rVV10 gives Cu2TeF6 (R-3, no. 148) a formation energy from the elements of -1.57 eV atom⁻¹.
PET-MAD-S 1.6 (machine-learned potential) predicts that Cs3KAu2AsP (Pm, no. 6) has a formation energy from the elements of -0.58 eV atom⁻¹.
r2SCAN+rVV10+SOC gives Mg2Zn3S3Se2 (R3m, no. 160) a formation energy from the elements of -1.15 eV atom⁻¹.
HSE06 gives NaIrSe2 (R-3m, no. 166) a formation energy from the elements of -0.78 eV atom⁻¹.
PBEsol predicts that Ag4SrP2 (R-3m) has a formation energy from the elements of -0.30 eV atom⁻¹.
SevenNet-l3i5 (machine-learned potential) predicts that strontium stannate (Cmcm, no. 63) has a formation energy from the elements of -2.17 eV atom⁻¹.
In the lab, CuI (F-43m) shows a formation enthalpy of -67.8 kJ/mol (298.15 K). r²SCAN predicts that γ-CuI (F-43m) has a formation energy from the elements of -0.31 eV atom⁻¹.
SCAN gives CaCu2As2 (I4/mmm) (remark: doubtful: it includes the strain energy of another functional's geometry) a formation energy from the elements of -0.55 eV atom⁻¹.
r²SCAN gives Au2AsPSe8 (C2, no. 5) a formation energy from the elements of -0.03 eV atom⁻¹.
BEEF-vdW gives Sr5Se4Te (I4/m, no. 87) a formation energy from the elements of -2.05 eV atom⁻¹.
HSE06 predicts that HfZrCo4 (F-43m, no. 216) (remark: doubtful: it includes the strain energy of another functional's geometry) has a formation energy from the elements of 0.20 eV atom⁻¹.
AM05 predicts that Ti2AlAg (P4/mmm, no. 123) has a formation energy from the elements of -0.18 eV atom⁻¹.
HSE06 predicts that V4GaC2As (P-6m2, no. 187) (remark: doubtful: it includes the strain energy of another functional's geometry) has a formation energy from the elements of -0.65 eV atom⁻¹.
PET-MAD-S 1.6 (machine-learned potential) predicts that Mg7Sn (P-6m2, no. 187) has a formation energy from the elements of -0.05 eV atom⁻¹.
PBEsol predicts that MgNb2Rh3 (P4/mmm, no. 123) has a formation energy from the elements of -0.44 eV atom⁻¹.
r2SCAN+D3(BJ)-ATM predicts that LiCuGa2Se2S2 (C2) has a formation energy from the elements of -0.89 eV atom⁻¹.
PBEsol predicts that In4AuSbAs4 (Imm2, no. 44) has a formation energy from the elements of -0.06 eV atom⁻¹.
LDA gives K2Na2Cd4BiAs3 (I4mm, no. 107) (remark: doubtful: it includes the strain energy of another functional's geometry) a formation energy from the elements of -0.33 eV atom⁻¹.
rVV10 gives Sc2GeSb2Te7 (P-3m1, no. 164) a formation energy from the elements of -0.53 eV atom⁻¹.
r²SCAN predicts that Zr4CuGaC2 (P-6m2, no. 187) has a formation energy from the elements of -0.67 eV atom⁻¹.
HSE06 predicts that Zr2CoAs4 (P-4m2, no. 115) has a formation energy from the elements of -0.78 eV atom⁻¹.
PBEsol predicts that Zr2GaC (R3m) has a formation energy from the elements of -0.78 eV atom⁻¹.
SevenNet-0 (machine-learned potential) predicts that In3GaP4 (Pm, no. 6) has a formation energy from the elements of -0.25 eV atom⁻¹.
HSE06+D3(BJ) predicts that HfZrS3Se (Cm, no. 8) has a formation energy from the elements of -1.79 eV atom⁻¹.